Calculated properties

Q: What does r2SCAN give for Lu on Hf's site next to S on O's site in monoclinic HfO2 in P21/c (charge +3, on the O site with 3 Hf at 2.04 to 2.14 Å)?
A: The Bader charge on a single O atom at 3.0 Å from the defect centre is -1.37 e, the Bader charge on a single O atom at 3.2 Å from the defect centre is -1.33 e, the Bader charge on a single O atom at 3.3 Å from the defect centre is -1.30 e, the Bader charge on a single O atom at 3.5 Å from the defect centre is -1.35 e, the Bader charge on a single Hf atom at 3.5 Å from the defect centre is 2.65 e and the Bader charge on a single O atom at 3.6 Å from the defect centre is -1.31 e.

Q: What does r²SCAN on r²SCAN+rVV10 geometries give for a surface O atom (bonded to 3 Zr, and to Si of the adsorbate; 0.6 Å below the adsorbate-free surface's top heavy atom) beside intact adsorbed Si(nPr)Cl3 on hydroxylated (1̄11) face of monoclinic-phase ZrO₂ bearing 4.5 bridging OH groups per square nanometer (surface concentration Γ = 0.75 nm⁻²) (remark: partly dissociated, with a bond stretched by over 18%; at best metastable, as a reacted form is lower; a bond of the surface opens)?
A: The ground-state q_Bader(O) is -1.51 e and the Bader charge of O with the core hole (hole charge included) is -0.92 e.